Relaxed structures from a DFT study of an N vacancy near the interface of Al2SiO5 on GaN(0001)

They can include metastable forms and reference structures, such as a clean host or a free molecule. Learned potentials proposed many of the starting structures, and made any amorphous part.

A periodic cell (Al30Ga75H4N75O76Si15), relaxed in r2SCAN:
275
Lattice="11.4785 0 0 -0.4415 11.47 0 0.5053 -0.5656 23.5528" pbc="T T T"
N 3.575 0.928 0.029
N 7.216 8.599 0.047
N 0.457 1.672 0.087
N 2.678 3.971 0.069
N 8.053 5.542 0.073
N 10.266 7.835 0.064
N 0.972 10.131 0.053
N 9.365 10.867 0.088
Ga 8.443 0.702 0.545
Ga 5.37 1.499 0.494
Ga 3.597 7.531 0.523
Ga 7.551 3.738 0.583
Ga 4.491 4.515 0.566
Ga 1.386 5.304 0.596
Ga 9.857 5.996 0.602
Ga 6.668 6.818 0.618
Ga 5.821 9.815 0.571
Ga 2.796 10.555 0.597
Ga 2.237 2.203 0.692
Ga 10.693 3.016 0.683
Ga 0.567 8.323 0.658
Ga 8.919 9.069 0.725
Ga -0.346 11.379 0.731
N 8.451 0.681 2.508
N 5.38 1.447 2.476
N 7.576 3.738 2.536
N 4.494 4.493 2.542
N 3.594 7.558 2.526
N 5.825 9.878 2.532
N 2.278 2.194 2.616
N 10.675 2.982 2.616
N 1.402 5.293 2.56
N 9.805 6.032 2.564
N 6.701 6.805 2.576
N 0.54 8.33 2.593
N 8.927 9.096 2.641
N 2.739 10.619 2.559
N -0.366 11.379 2.647
Ga 6.69 0.183 3.183
Ga 3.628 0.925 3.202
Ga 8.893 2.466 3.193
Ga 5.809 3.226 3.177
Ga 2.73 4.002 3.191
Ga 11.127 4.772 3.225
Ga 8.024 5.527 3.189
Ga 4.924 6.286 3.169
Ga 1.863 7.056 3.228
Ga 10.253 7.811 3.233
Ga 7.134 8.588 3.207
Ga 4.057 9.335 3.181
Ga 0.985 10.112 3.242
Ga 9.333 10.89 3.241
Ga 0.516 1.7 3.263
N 6.699 0.181 5.142
N 8.904 2.461 5.147
N 5.812 3.225 5.134
N 8.023 5.523 5.145
N 4.927 6.288 5.131
N 4.053 9.349 5.146
N 3.613 0.931 5.162
N 0.52 1.696 5.205
N 2.723 3.991 5.152
N 11.125 4.759 5.168
N 1.848 7.06 5.175
N 10.242 7.827 5.18
N 7.133 8.591 5.157
N 0.967 10.121 5.189
N 9.342 10.891 5.182
Ga 11.551 -0.089 5.838
Ga 8.459 0.688 5.815
Ga 5.373 1.449 5.798
Ga 2.292 2.211 5.819
Ga 10.668 2.977 5.803
Ga 7.577 3.735 5.779
Ga 4.489 4.51 5.778
Ga 1.413 5.272 5.803
Ga 9.794 6.032 5.781
Ga 6.686 6.802 5.778
Ga 3.622 7.565 5.799
Ga 0.533 8.338 5.825
Ga 8.897 9.1 5.802
Ga 5.811 9.864 5.799
Ga 2.736 10.616 5.825
N 5.364 1.451 7.748
N 7.579 3.729 7.732
N 4.483 4.51 7.73
N 9.802 6.028 7.718
N 6.683 6.804 7.73
N 3.623 7.562 7.744
N 11.538 -0.091 7.798
N 8.47 0.686 7.767
N 2.282 2.204 7.79
N 10.674 2.977 7.756
N 1.415 5.278 7.75
N 0.536 8.355 7.776
N 8.895 9.103 7.751
N 5.813 9.869 7.751
N 2.726 10.611 7.789
Ga 8.024 5.532 8.32
Ga 10.23 7.821 8.344
Ga 6.697 0.184 8.386
Ga 3.614 0.919 8.419
Ga 0.499 1.695 8.413
Ga 8.914 2.47 8.398
Ga 5.8 3.244 8.371
Ga 2.732 4.007 8.402
Ga 11.131 4.763 8.371
Ga 4.924 6.281 8.409
Ga 1.864 7.066 8.395
Ga 7.131 8.583 8.398
Ga 4.062 9.327 8.428
Ga 9.327 10.868 8.447
Ga 0.957 10.139 8.464
N 8.04 5.541 10.245
N 6.694 0.208 10.323
N 5.793 3.256 10.318
N 11.152 4.766 10.323
N 1.864 7.08 10.332
N 10.235 7.809 10.259
N 7.122 8.574 10.348
N 3.607 0.91 10.392
N 0.478 1.692 10.38
N 8.928 2.483 10.366
N 2.722 4.011 10.368
N 4.918 6.261 10.365
N 4.074 9.304 10.369
N 9.29 10.861 10.428
N 0.932 10.174 10.466
Ga 5.375 1.461 10.936
Ga 2.263 2.213 10.9
Ga 7.574 3.789 10.865
Ga 9.799 6.047 10.855
Ga 6.693 6.776 10.919
Ga 0.501 8.332 10.902
Ga 8.428 0.706 11.012
Ga 10.683 3.015 10.998
Ga 1.424 5.319 10.968
Ga 8.896 9.018 11.036
Ga 5.823 9.879 10.994
Ga 11.458 -0.061 11.096
Ga 4.485 4.508 11.052
Ga 3.616 7.542 11.104
Ga 2.767 10.566 11.072
H 9.081 8.735 12.535
O 7.541 3.81 12.715
O 9.758 5.662 12.694
O 6.836 6.407 12.708
O 0.384 8.133 12.689
O 6.059 10.272 12.734
O 5.428 1.751 12.808
O 2.206 2.089 12.76
O 3.177 10.2 12.806
O 8.31 1.05 12.898
O 11.099 3.186 12.894
O 4.198 4.151 12.901
O 1.237 5.447 12.875
O 3.563 7.106 12.875
O 11.026 0.409 12.963
Al 7.072 2.243 13.413
Al 0.59 1.801 13.549
Al 11.149 4.878 13.46
Al 8.178 5.395 13.534
Al 3.824 2.053 13.622
Al 2.324 6.485 13.873
Al 9.473 0.225 14.011
Si 0.486 8.65 14.177
Si 6.495 10.021 14.236
O 8.227 10.038 14.181
Al 6.345 6.992 14.334
O 1.072 10.145 14.25
Si 2.692 10.577 14.289
O 3.367 0.67 14.543
Si 4.371 4.607 14.454
O 8.106 6.98 14.683
O 5.99 8.594 14.763
O 8.77 4.455 14.907
O 5.642 5.468 14.863
O 1.406 7.526 14.988
O 10.622 8.243 15.017
Al 8.871 8.521 15.025
O 7.04 2.458 15.08
O 4.088 3.095 15.097
O 3.073 5.396 15.121
O 0.782 1.776 15.228
O 11.191 5.322 15.207
O 6.54 -0.327 15.309
O 9.645 0.86 15.587
O 3.274 9.902 15.638
Si 9.805 4.819 16.018
Al 11.536 6.908 16.293
Al 1.055 0.734 16.529
Si 6.658 2.539 16.579
O 8.795 9.225 16.57
O 0.335 10.521 16.71
Al 3.588 2.41 16.801
O 10.213 3.452 16.849
O 5.302 1.656 16.895
O 9.698 6.187 16.939
Al 6.274 -0.035 16.976
O 1.947 3.436 17.035
Al 2.866 5.092 16.986
O 2.73 0.819 17.194
Al 9.523 1.476 17.173
Al 3.003 10.594 17.204
O 6.828 3.926 17.319
O 1.415 6.079 17.253
O 7.607 1.388 17.479
Al 0.348 3.258 17.665
O 4.155 3.954 17.669
O 3.788 6.669 17.706
O 0.101 8.032 17.714
O 6.669 6.807 17.779
O 11.401 1.433 17.901
Si 0.499 9.559 17.971
Si 8.348 9.669 18.003
O 6.759 10.106 17.951
O 2.16 9.28 18.132
O 4.496 10.871 18.076
Al 8.419 6.689 18.238
Al 2.107 7.393 18.303
O 9.46 -0.266 18.373
Si 5.232 6.922 18.52
Al 5.648 4.133 18.603
O 8.572 8.353 18.926
O 9.191 2.484 19.062
O 11.386 4.063 19.165
O 8.841 5.229 19.216
Al 5.497 10.01 19.244
Al 10.881 0.226 19.281
O 4.947 8.324 19.297
O 11.405 10.294 19.262
Al 7.57 1.733 19.422
Si 9.788 3.998 19.537
O 6.229 2.831 19.64
O 5.337 5.606 19.553
O 2.019 6.993 19.957
O 7.084 0.139 20.061
O 10.7 0.942 20.945
O 5.332 10.024 21.089
O 10.099 3.712 21.177
O 2.305 4.741 21.246
O 7.785 2.115 21.278
O 1.443 2.562 21.292
O 9.354 7.241 21.332
O 8.014 9.822 21.337
O 1.764 -0.357 21.359
O 4.629 2.686 21.397
O 0.273 6.027 21.439
Si 2.361 6.381 21.409
O 6.316 7.503 21.356
O 2.884 9.019 21.367
Si 6.269 2.985 21.493
Al 0.45 4.219 21.475
O 6.701 4.531 21.485
Al 5.621 5.887 21.495
O 4.001 6.688 21.47
Al 4.57 8.435 21.516
O 0.186 8.658 21.466
Si 6.743 10.78 21.511
Al 9.488 2.113 21.695
Al 7.907 8.107 21.697
Al 0.858 1.007 21.794
Al 3.055 3.241 21.772
Si 1.488 9.588 21.83
Si 10.849 7.305 21.858
H 4.02 0.355 22.561
H 8.503 4.985 22.605
H 9.872 10.23 22.622
N 7.174 -0.34 23.264
N 2.282 6.524 23.341
N 6.322 2.689 23.389
N 9.457 1.921 23.526
N 11.659 4.158 23.46
N 5.442 5.717 23.516
N 4.604 8.738 23.489

A periodic cell (Al60Ga150H8N149O152Si30, charge +3), relaxed in HSE06:
549
Lattice="11.037 11.47 0 -11.92 11.47 0 0.5053 -0.5656 23.5528" pbc="T T T"
N -0.285 4.742 0.005
N 4.952 6.297 0.026
N -10.472 10.129 0.049
N -8.332 12.396 0.04
N 3.148 12.401 0.043
N 0.474 1.665 0.089
N 2.699 3.966 0.124
N -3.403 5.547 0.096
N -1.195 7.845 0.092
N -4.245 8.584 0.059
N 7.236 8.602 0.06
N 0.987 10.141 0.061
N -2.105 10.861 0.094
N 9.389 10.87 0.088
N 0.023 13.137 0.079
N 2.248 15.436 0.079
N -3.857 17.015 0.074
N -1.631 19.307 0.064
Ga -3.473 12.164 0.524
Ga 8.031 12.2 0.508
Ga -6.532 12.96 0.477
Ga 4.946 12.962 0.511
Ga 3.189 18.992 0.519
Ga -1.608 6.006 0.642
Ga -4.792 6.809 0.638
Ga 3.62 7.558 0.567
Ga -5.626 9.821 0.562
Ga 5.849 9.836 0.573
Ga -8.656 10.554 0.596
Ga 2.81 10.569 0.611
Ga -4.357 15.209 0.576
Ga 7.133 15.198 0.557
Ga -7.415 15.99 0.605
Ga 4.061 15.981 0.58
Ga 0.965 16.77 0.599
Ga -2.051 17.471 0.601
Ga -5.224 18.299 0.64
Ga 0.153 19.791 0.646
Ga -0.791 3.004 0.666
Ga 1.423 5.306 0.667
Ga 0.581 8.34 0.688
Ga -2.549 9.072 0.741
Ga -11.802 11.373 0.722
Ga -0.34 11.382 0.734
Ga -9.674 13.661 0.713
Ga 1.805 13.668 0.694
Ga -1.223 14.479 0.669
Ga -2.978 20.548 0.72
N -3.881 3.74 2.527
N -7.86 7.558 2.523
N -5.631 9.875 2.53
N 5.845 9.885 2.536
N -3.454 12.147 2.5
N 8.032 12.163 2.488
N -6.518 12.912 2.473
N 4.956 12.918 2.49
N -4.325 15.207 2.531
N -0.789 2.982 2.611
N 1.428 5.299 2.614
N -1.656 6.041 2.596
N -4.76 6.805 2.596
N 3.611 7.571 2.558
N 0.556 8.338 2.617
N -8.714 10.615 2.561
N 2.752 10.624 2.571
N -11.819 11.376 2.641
N -9.623 13.661 2.638
N 1.85 13.663 2.619
N -1.23 14.448 2.605
N -7.407 15.968 2.571
N 4.068 15.968 2.554
N 0.982 16.763 2.561
N -2.096 17.503 2.56
N -5.198 18.279 2.59
N 0.125 19.798 2.583
N -2.972 20.57 2.636
N -2.537 9.096 2.657
N -0.351 11.379 2.651
Ga 0.525 1.699 3.249
Ga -2.571 2.47 3.182
Ga 2.75 4.001 3.202
Ga -0.339 4.769 3.229
Ga -3.437 5.523 3.196
Ga -6.536 6.285 3.175
Ga 4.944 6.296 3.173
Ga -4.326 8.587 3.216
Ga 7.155 8.598 3.196
Ga -7.396 9.33 3.17
Ga 4.079 9.351 3.186
Ga -10.473 10.109 3.224
Ga -2.128 10.89 3.243
Ga 9.35 10.899 3.215
Ga -5.208 11.647 3.174
Ga 6.275 11.66 3.172
Ga -8.268 12.391 3.193
Ga 3.203 12.4 3.204
Ga -3.008 13.931 3.175
Ga -6.087 14.693 3.165
Ga 5.391 14.7 3.168
Ga 2.307 15.469 3.186
Ga -0.774 16.238 3.205
Ga -3.874 16.996 3.177
Ga 1.446 18.524 3.218
Ga -1.645 19.282 3.212
Ga 1.881 7.071 3.251
Ga -1.209 7.818 3.254
Ga 1.003 10.121 3.253
Ga 0.091 13.17 3.257
N -2.556 2.467 5.141
N -6.53 6.292 5.143
N 4.945 6.296 5.134
N 7.151 8.597 5.147
N -7.402 9.346 5.143
N -5.198 11.642 5.144
N 6.279 11.656 5.136
N -2.993 13.925 5.136
N -6.084 14.694 5.13
N 5.395 14.703 5.132
N 2.307 15.457 5.15
N -0.771 16.223 5.149
N -3.874 16.99 5.132
N 0.536 1.698 5.202
N 2.742 3.994 5.168
N -0.339 4.762 5.178
N -3.432 5.527 5.16
N 1.866 7.071 5.198
N -1.214 7.831 5.204
N -4.324 8.593 5.175
N 4.072 9.36 5.152
N -10.488 10.118 5.179
N 0.99 10.124 5.202
N -2.112 10.885 5.192
N 9.362 10.896 5.162
N -8.283 12.399 5.171
N 3.193 12.403 5.166
N 0.101 13.162 5.204
N 1.436 18.527 5.17
N -1.655 19.294 5.161
Ga 6.713 6.804 5.746
Ga -4.313 15.205 5.75
Ga -2.1 17.496 5.746
Ga 0.089 -0.093 5.803
Ga 2.305 2.214 5.78
Ga -0.799 2.98 5.784
Ga -3.881 3.739 5.773
Ga 4.517 4.516 5.751
Ga 1.426 5.282 5.791
Ga -1.665 6.04 5.791
Ga -4.77 6.801 5.781
Ga -7.832 7.566 5.797
Ga 3.643 7.579 5.79
Ga 0.552 8.35 5.84
Ga -2.559 9.097 5.815
Ga 8.919 9.101 5.76
Ga -5.651 9.857 5.799
Ga 5.83 9.872 5.784
Ga -8.721 10.604 5.791
Ga 2.757 10.625 5.828
Ga -0.343 11.381 5.839
Ga -3.434 12.155 5.798
Ga 8.038 12.163 5.788
Ga -6.513 12.919 5.764
Ga 4.953 12.928 5.78
Ga 1.874 13.681 5.811
Ga -1.226 14.444 5.781
Ga 4.07 15.98 5.77
Ga 0.994 16.734 5.779
Ga 0.113 19.799 5.792
N -0.785 2.977 7.745
N -3.872 3.736 7.735
N 4.512 4.517 7.711
N 1.429 5.285 7.747
N -1.647 6.04 7.743
N -4.771 6.806 7.743
N 6.712 6.8 7.699
N 3.643 7.577 7.741
N 8.917 9.1 7.709
N 5.827 9.873 7.744
N 8.053 12.164 7.744
N -6.525 12.921 7.744
N 4.945 12.936 7.735
N -1.219 14.44 7.737
N -4.313 15.195 7.71
N 4.065 15.987 7.731
N 0.998 16.736 7.729
N -2.092 17.486 7.684
N 0.118 19.814 7.748
N 0.081 -0.095 7.776
N 2.301 2.21 7.788
N -7.83 7.58 7.757
N 0.562 8.367 7.802
N -2.56 9.092 7.78
N -5.666 9.863 7.769
N -8.734 10.615 7.788
N 2.749 10.621 7.801
N -0.351 11.375 7.809
N -3.428 12.15 7.757
N 1.868 13.675 7.786
Ga 2.757 4.03 8.338
Ga -3.429 5.535 8.321
Ga 7.154 8.582 8.341
Ga 6.275 11.667 8.345
Ga -8.282 12.397 8.262
Ga -6.085 14.726 8.317
Ga -0.765 16.227 8.34
Ga -3.866 17.002 8.278
Ga -1.677 19.279 8.284
Ga 0.506 1.691 8.358
Ga -2.547 2.472 8.38
Ga -0.331 4.757 8.355
Ga -6.531 6.283 8.4
Ga 4.953 6.303 8.355
Ga 1.89 7.073 8.381
Ga -1.208 7.827 8.379
Ga -4.334 8.584 8.399
Ga 4.076 9.34 8.428
Ga -10.51 10.121 8.406
Ga -2.122 10.866 8.43
Ga 9.335 10.861 8.39
Ga -5.189 11.639 8.356
Ga 3.205 12.4 8.413
Ga 0.09 13.167 8.397
Ga -2.975 13.939 8.361
Ga 5.385 14.722 8.36
Ga 2.315 15.473 8.388
Ga 1.444 18.515 8.352
Ga -7.415 9.336 8.453
Ga 0.995 10.147 8.484
N -3.853 17.004 10.208
N -1.676 19.259 10.195
N 2.761 4.02 10.319
N -0.301 4.731 10.322
N -3.401 5.548 10.254
N 4.946 6.282 10.316
N 1.903 7.063 10.324
N -1.17 7.81 10.329
N 7.143 8.561 10.285
N -5.209 11.665 10.303
N 6.279 11.693 10.277
O -8.277 12.419 10.338
N -2.965 13.955 10.329
N -6.112 14.725 10.278
N 5.389 14.742 10.313
N -0.748 16.225 10.296
N 1.443 18.52 10.285
N 0.522 1.677 10.351
N -2.516 2.477 10.36
N -6.538 6.274 10.367
N -4.363 8.591 10.36
N 4.085 9.31 10.394
N -10.528 10.151 10.414
N 9.306 10.845 10.373
N -2.166 10.859 10.412
N 3.214 12.396 10.389
N 0.073 13.159 10.367
N 2.31 15.476 10.363
N -7.451 9.359 10.454
N 0.988 10.178 10.519
Ga 2.256 2.269 10.8
Ga -4.304 15.261 10.822
Ga -2.094 17.502 10.827
Ga 0.065 19.753 10.807
Ga -3.872 3.791 10.87
Ga 4.524 4.546 10.935
Ga 1.432 5.314 10.93
Ga -1.641 6.029 10.86
Ga -4.758 6.778 10.914
Ga 6.73 6.774 10.862
Ga 0.587 8.332 10.945
Ga 5.863 9.883 10.906
Ga -6.447 12.947 10.886
Ga 4.983 12.945 10.931
Ga 1.857 13.678 10.895
Ga -0.774 2.991 10.99
Ga -2.567 9.026 11.022
Ga 8.911 8.998 10.964
Ga -5.651 9.885 11.018
Ga 11.032 11.371 10.984
Ga -3.453 12.19 10.965
Ga 8.007 12.16 10.969
Ga -1.205 14.477 10.97
Ga 4.068 15.977 11.031
Ga 0.994 16.767 10.951
Ga 3.655 7.535 11.089
Ga -8.786 10.544 11.136
Ga 2.835 10.61 11.124
Ga -0.436 11.413 11.071
Ga 3.166 18.981 11.08
H -2.464 8.708 12.517
H -2.819 20.139 12.461
O 6.24 10.287 12.607
O -5.131 17.806 12.643
O -0.031 19.43 12.575
O 2.323 2.17 12.673
O -3.868 3.808 12.723
O -1.652 5.62 12.697
O -4.594 6.425 12.701
O -4.383 15.277 12.667
O -2.15 17.096 12.667
O -0.348 0.37 12.833
O 4.192 4.201 12.848
O 1.205 5.45 12.834
O 0.991 8.174 12.778
O -5.766 10.355 12.756
O -3.617 12.549 12.837
O -6.492 13.253 12.751
O 5.088 13.257 12.805
O 1.83 13.536 12.763
O 3.583 7.072 12.877
O 3.401 10.499 12.887
O -8.892 11.094 12.875
O -0.875 11.859 12.922
O 7.985 12.502 12.858
O -0.801 14.615 12.865
O 3.798 15.631 12.915
O 0.807 16.835 12.861
O 3.058 18.624 12.858
O -0.259 3.102 12.979
Al 0.736 1.674 13.414
Al -4.808 13.737 13.404
Al 6.748 13.695 13.427
Al -7.996 13.918 13.357
Al -0.299 4.816 13.504
Al -3.256 5.433 13.508
Al 0.182 13.24 13.517
Al -0.772 16.294 13.459
Al -3.739 16.845 13.493
Al 3.484 13.671 13.577
Al 2.082 6.766 13.679
Al 1.88 17.884 13.845
Al 9.164 11.608 13.88
Al -2.457 11.693 13.942
O -3.454 10.147 14.027
Si 6.614 10.006 14.107
O 8.336 9.987 14.093
Si -0.113 19.854 14.078
Al 6.28 6.965 14.227
Si 0.558 8.873 14.195
Si -5.152 10.1 14.206
O 0.229 21.393 14.24
Al -5.043 7.068 14.323
Si -9.523 10.882 14.34
Si 4.207 4.746 14.399
O -0.981 9.037 14.415
O 1.42 10.203 14.431
Si 2.948 10.804 14.388
Si 4.022 16.146 14.465
O -3.278 7.108 14.612
O 6.021 8.6 14.6
O -3.909 18.347 14.631
O -5.544 8.633 14.718
O 3.079 12.375 14.69
O -5.777 5.573 14.844
Al -2.634 8.727 14.841
O -10.317 12.355 14.798
O -3.148 15.871 14.845
O -2.703 4.546 14.905
O 5.478 5.542 14.873
O 0.897 18.885 14.934
O -1.438 19.423 14.871
O -5.019 13.997 15.044
O -8.01 14.619 15.003
Al -3.12 19.866 14.955
O 2.924 5.532 15.059
O 1.134 7.566 15.073
O 6.91 13.76 15.103
O 3.888 14.63 15.098
O 2.663 16.836 15.101
O 6.224 11.095 15.2
O 0.332 13.131 15.181
O -0.732 16.691 15.226
O -0.231 5.261 15.258
O -5.52 11.194 15.31
O -8.454 10.506 15.446
O 9.658 12.222 15.421
O -2.362 12.349 15.504
O 3.648 10.27 15.831
Si -1.666 4.801 16.037
Si -2.145 16.215 15.992
Al -0.397 18.302 16.308
O -2.764 9.343 16.421
Al 0.131 6.772 16.452
O 8.608 9.118 16.465
Al 1.209 0.964 16.639
Al 0.743 12.407 16.627
Si 6.424 13.819 16.584
Si -5.341 14.059 16.562
O 1.511 2.825 16.732
Al 5.29 10.999 16.653
Al 3.44 13.755 16.667
O -10.757 10.677 16.841
O 5.058 12.89 16.808
Al -8.417 13.936 16.787
O -1.815 14.843 16.843
O -1.353 3.445 16.854
Al 3.066 5.475 16.867
O -1.699 6.175 16.949
O 0.861 10.66 16.884
O -6.706 13.194 16.872
O 1.298 14.982 16.941
O -2.251 17.556 16.936
Al -5.759 11.474 16.977
Al 9.123 12.451 17.026
Al 2.342 16.445 16.957
Al -2.453 12.924 17.098
Al -8.676 10.634 17.181
O 6.267 15.251 17.245
O 2.391 12.479 17.301
O -5.335 15.473 17.262
O 1.021 17.654 17.286
O 1.553 6.189 17.4
O -0.194 8.2 17.402
Al 2.742 10.671 17.384
O -9.074 12.387 17.353
O -0.639 19.637 17.431
O -4.374 12.952 17.451
O 3.859 4.043 17.612
O 7.495 12.97 17.554
O 3.449 17.956 17.641
Al 0.119 3.13 17.739
O -4.722 6.74 17.748
O 3.944 6.837 17.651
Al -0.205 14.756 17.692
O 3.629 15.253 17.665
O 6.724 6.813 17.785
O 6.588 10.046 17.815
O -0.255 1.304 17.919
Si 8.172 9.555 17.899
Si -3.163 9.726 17.884
O -4.761 10.168 17.936
O -0.525 12.913 17.903
Si 0.064 20.95 17.914
O -9.323 9.089 18.021
Si 0.454 9.511 17.969
O -7.082 10.743 17.972
Al -2.993 6.725 18.231
O 2.079 9.133 18.23
O 4.296 10.801 18.2
O 9.014 11.011 18.244
O -2.486 11.269 18.243
Al -3.467 18.125 18.247
Al 1.958 18.776 18.338
Si -6.158 6.773 18.466
Al 2.398 7.413 18.5
Si 5.358 6.982 18.583
Al 5.149 15.451 18.572
Al -6.441 15.605 18.605
O -2.889 8.422 18.796
O 8.502 8.336 18.894
Al -6.076 9.844 19.113
O -2.758 13.983 19.125
O -0.112 4.068 19.166
O -6.562 8.178 19.171
O -0.215 10.261 19.189
O -0.598 15.588 19.158
O -0.508 21.652 19.225
O -2.575 5.318 19.263
Al 5.487 10.105 19.273
Al 10.376 11.52 19.31
Al -1.109 11.716 19.258
O -3.117 16.709 19.27
O 4.985 8.355 19.358
Al 7.149 13.175 19.426
Al -4.393 13.286 19.447
O -2.304 2.566 19.542
O 5.255 5.628 19.519
O 4.941 16.959 19.51
O 5.772 14.21 19.642
O -5.79 14.322 19.607
Si -2.164 15.489 19.591
Si -1.668 4.096 19.688
O 6.715 11.514 19.971
O 1.643 18.437 19.969
O 2.074 6.955 20.063
O -4.711 11.69 20.114
O -0.775 0.873 20.918
O -6.085 9.956 20.94
O -1.248 12.417 20.925
O 5.349 10.075 21.128
O -1.806 15.199 21.212
O 1.43 2.57 21.35
O -1.303 3.836 21.314
O 2.341 4.729 21.348
O -2.076 7.248 21.335
O -5.128 7.46 21.327
O -3.439 9.776 21.335
O -10.152 11.104 21.346
O 1.268 11.101 21.321
O -4.171 13.72 21.284
O 0.984 14.035 21.305
O 1.88 16.193 21.267
O -2.53 18.748 21.328
O 6.332 7.512 21.377
O -8.544 9.034 21.358
O 2.911 9.074 21.371
O 8.045 9.833 21.365
Si -4.702 10.748 21.445
O 7.225 13.403 21.375
O -7.308 14.097 21.435
O 4.173 14.093 21.417
O -0.13 17.503 21.45
Si 1.956 17.827 21.43
Al -2.026 2.153 21.534
Al -5.819 5.839 21.498
O 0.357 6.048 21.525
Si 2.372 6.362 21.534
O 4.009 6.722 21.546
O 0.222 8.651 21.471
Si 6.78 10.805 21.516
Si 5.805 14.38 21.53
Si -5.693 14.473 21.539
Al 0.02 15.693 21.522
O 6.263 15.922 21.487
O -5.315 16.023 21.483
O 3.603 18.132 21.468
O -0.201 20.115 21.471
Al 0.491 4.231 21.639
Al 5.603 5.931 21.608
Al -6.873 8.413 21.551
Al 4.588 8.478 21.553
Al -3.547 8.076 21.719
Al 7.929 8.117 21.715
Al -2.461 13.598 21.673
Al 0.845 0.991 21.79
Al 3.057 3.21 21.836
Si -9.949 9.587 21.827
Si 1.503 9.603 21.841
Al 0.391 12.476 21.783
Al 2.612 14.684 21.785
Si -0.594 7.315 21.895
Si -1.037 18.781 21.862
H -2.93 5 22.63
H -1.598 10.212 22.63
H 9.896 10.23 22.624
H -7.898 11.836 22.576
H 3.608 11.832 22.578
H -3.404 16.466 22.609
N -4.746 11.11 23.221
N 6.755 11.128 23.28
N 1.874 17.99 23.34
N -2.001 1.938 23.435
N 2.308 6.529 23.414
N -5.6 14.17 23.414
N 5.875 14.156 23.428
N -6.006 5.706 23.52
N -6.843 8.739 23.487
N 4.622 8.754 23.517
N -2.466 13.385 23.507
N -0.247 15.632 23.481
